trigonal O4Ra2Si (P-3m1, trigonal)
functional: HSE06
calculated band gap Eg: 4.76 eV

tetragonal F2V (P42/mnm, tetragonal)
functional: r2SCAN+U
bulk modulus K: 106 GPa

monoclinic Lu2O3 (C2/m, monoclinic)
functional: r2SCAN
formation energy: -3.62 eV atom⁻¹
measured: Lu2O3 (Ia-3): formation enthalpy -1878.2 kJ/mol (298.15 K)

rhombohedral Br6Cl6Cr3Cs3GeRb (R-3m, rhombohedral)
functional: r2SCAN+rVV10
formation energy: -1.57 eV atom⁻¹

YInSe2 (R-3m)
functional: r2SCAN+rVV10
formation energy: -1.50 eV atom⁻¹

hexagonal HfSe (P-6m2, hexagonal)
functional: r2SCAN
bulk modulus K: 136 GPa

anti-PbCl2-type Cs2Se
functional: r2SCAN
formation energy: -1.28 eV atom⁻¹

rhombohedral Mn2Pd3Ti5 (R-3m, rhombohedral)
functional: r2SCAN
net magnetization: 0.04 μ_B/atom

triclinic MgO6PdV2 (P1, triclinic)
functional: r2SCAN+U
remark: the magnetic order is undecided
maximum on-site magnetic moment: 0.67 μ_B
magnetization: 0.00 T
spin polarization ratio at the Fermi energy (absolute value): 0.00 %

tetragonal F14K5Ti3 (P4/mnc, tetragonal)
functional: r2SCAN+U
bulk modulus K: 32 GPa

PdCrTe2 (P-3m1)
functional: r2SCAN
net magnetization: 0.00 μ_B/atom

monoclinic Bi2CoTe5 (C2, monoclinic)
functional: r2SCAN+rVV10
calculated band gap Eg: 0.00 eV

monoclinic F4LiMn (C2/m, monoclinic)
functional: r2SCAN+U
formation energy: -2.94 eV atom⁻¹

trigonal BiC (P-3, trigonal)
functional: r2SCAN+rVV10
calculated band gap Eg: 0.00 eV

trigonal B6Ta (P-3m1, trigonal)
functional: r2SCAN
mass density: 7.13 g/cc
energy above the convex hull of competing phases: 207 meV per atom
atomization energy per atom: 6.58 eV atom⁻¹
electronic DOS g(EF): 0.12 per eV per atom

orthorhombic CoPdS2 (Pmmm, orthorhombic), double counting: fixed, bands: pbesol, kelvin: 600
functional: PBEsol+DMFT at 600 K with a fixed double counting
magnetic-ion contribution to the states at the poorer edge of the DMFT gap (0 if there is no gap or a wide band sets it): 0.00 %

triclinic La2RhSe6Zn (P1, triclinic)
functional: r2SCAN+rVV10
mass density: 6.36 g/cc
energy above the convex hull of competing phases: 68 meV per atom
atomization energy per atom: 4.65 eV atom⁻¹

triclinic NbO4Si (P1, triclinic)
functional: r2SCAN
formation energy: -2.87 eV atom⁻¹

monoclinic Bi5LaO9 (Cm, monoclinic)
functional: r2SCAN+rVV10
mass density: 8.89 g/cc
energy above the convex hull of competing phases: 73 meV per atom
atomization energy per atom: 4.54 eV atom⁻¹

Cs5KCd2O4(NO3)2 (P-1)
functional: HSE06
calculated band gap Eg: 2.40 eV

monoclinic HfNa3O5W (C2/m, monoclinic)
functional: r2SCAN+U
maximum on-site magnetic moment: 1.45 μ_B
magnetization: 0.00 T
lowest energy among non-FM spin configurations, referenced to FM: -137 meV per magnetic atom

Mn2TiO6 (P21)
functional: r2SCAN+U
formation energy: -2.31 eV atom⁻¹

tetragonal AlB2FeNi4Sc2 (P4/mbm, tetragonal)
functional: a learned potential, on a structure that the potential relaxed and DFT didn't
volume after relaxation with a machine-learning interatomic potential instead of DFT: 11.47 Å3/atom
MLFF formation energy E_form of the MLFF-optimised structure without DFT re-optimisation: -0.554 eV atom⁻¹
ML-potential decomposition energy (negative if stable, structure relaxed by the potential and not by DFT): 35 meV per atom

tetragonal GaW (I4/mmm, tetragonal)
functional: r2SCAN
calculated band gap Eg: 0.00 eV

V2P (Amm2), (011) surface
functional: r2SCAN
surface energy: 2.20 J m-2

tetragonal Au2RaS2 (I41/amd, tetragonal)
functional: r2SCAN
bulk modulus K: 37 GPa

ScNiAg3Bi3 (Pmmn)
functional: r2SCAN+rVV10
formation energy: -0.17 eV atom⁻¹

monoclinic Co2NbTe6 (C2/m, monoclinic)
functional: r2SCAN+rVV10
formation energy: -0.29 eV atom⁻¹

orthorhombic AlBa2LaO8Sc2 (Pmc21, orthorhombic)
functional: r2SCAN
mass density: 5.47 g/cc
energy above the convex hull of competing phases: 24 meV per atom
atomization energy per atom: 6.53 eV atom⁻¹

cubic As4Hf3Ni3 (I-43d, cubic)
functional: r2SCAN+rVV10
mass density: 10.78 g/cc
energy above the convex hull of competing phases: -18 meV per atom
atomization energy per atom: 5.60 eV atom⁻¹

MgBe4O5 (R3m)
functional: r2SCAN
net magnetization: 0.00 μ_B/atom

cubic Mn3Si (Pm-3n, cubic)
functional: PBEsol
remark: the magnetic order is undecided
maximum on-site magnetic moment: 0.84 μ_B
magnetization: 0.00 T
spin polarization ratio at the Fermi energy (absolute value): 0.00 %
lowest energy among non-FM spin configurations, referenced to FM: -3 meV per magnetic atom
measured: Mn3Si (DO3, Fm-3m): ordered moment 0.19 μB (for Mn, A,C site)